Neutral C at an interstitial site in Ir-Ag-Cu-Al compound IrAgCuAl9 (space group P4mm) (cell size N_atoms = 24) was studied in DFT (PBEsol), where its density of states within about 0.4 eV of the Fermi level equals 0.338 states/eV per atom. Within DFT (PBE), N substituting for O (site 3 of 4) in Ca3ZnCu2O6 (calcium zinc copper oxide) (space group P2/m) (x_N = 16.7%) is found to have a density of states within about 0.4 eV of the Fermi level of 0.240 states/eV per atom. Within DFT (r2SCAN), Au substituting for Cu in L12 Cu3Pt (1 in every 24 substituted) is found to have a density of states within about 0.4 eV of the Fermi level of 0.379 states/eV per atom. TaZrSe4 (tantalum zirconium selenide) (space group C2/c) was studied in rev-vdW-DF2, where its density of states within about 0.4 eV of the Fermi level equals 0.421 states/eV per atom. Within DFT (LDA), W2MoCrC4 (tungsten molybdenum chromium carbide) (space group Pmm2) is found to have a density of states within about 0.4 eV of the Fermi level of 0.249 states/eV per atom. Within DFT (r2SCAN), C substituting for N (next to 6 Hf) in Hf3Zr2N5 (space group C2/m) (1 in 15) is found to have a density of states within about 0.4 eV of the Fermi level of 0.287 states/eV per atom. Within WC, TiVO4 (titanium vanadium oxide) (space group Cmmm) is found to have a density of states within about 0.4 eV of the Fermi level of 0.420 states/eV per atom, a spin polarisation near the Fermi level of 90.92 % and a largest spin moment on one atom of 0.897 μB. Within DFT (r2SCAN), a neutral Li vacancy (13-fold site) in Li15Si4 (space group I-43d) (38-atom cell) (remark: doubtful) is found to have a density of states within about 0.4 eV of the Fermi level of 0.288 states/eV per atom. L12 Ni3Pd was studied in DFT (r2SCAN), where its density of states within about 0.4 eV of the Fermi level equals 1.177 states/eV per atom, its spin polarisation near the Fermi level equals -75.09 %, its largest spin moment on one atom equals 0.893 μB and its energy of mixing from Ni and Pd in the Fm-3m structure equals 32.78 meV/atom. Pt (space group Fm-3m) was studied in DFT (PBE) (remark: doubtful), where its density of states within about 0.4 eV of the Fermi level equals 1.480 states/eV per atom. Within r2SCAN+rVV10, W2MoReS8 (tungsten molybdenum rhenium sulfide) (space group Pmm2) is found to have a density of states within about 0.4 eV of the Fermi level of 0.235 states/eV per atom. Mg substituting for Ca in CaNiH3 (calcium nickel hydride) (space group R-3m) (1 in every 7 substituted) was studied in revTPSS, where its density of states within about 0.4 eV of the Fermi level equals 0.167 states/eV per atom.